Computed values

- isolated slab with 2 metal-atom layers built from bulk P42/nmc Hf0.5Zr0.5O2 in the (001) orientation, 3.6 x 3.6 x 5.2 Å reference cell for hkl, interleaved Hf and Zr planes, top and bottom surfaces each with 2 H2O adsorbed per 26 Å² cell: r2SCAN+rVV10 (remark: not checked against measurements; the film left that phase as it relaxed, and what it became depends on the search) average M–OH bond length for surface OH coordinated to 2 cations 2.20 angstrom, average q_Bader of surface OH bound to 2 cations -0.69 e